Calculated properties

LaTaC<sub>2</sub> (P4/nmm, tetragonal) was studied in DFT (r2SCAN), where its energy of formation equals -0.5 eV/atom.

Na4MoO5 (P-1) was studied in DFT (r2SCAN), where its volume equals 12 Å³/atom.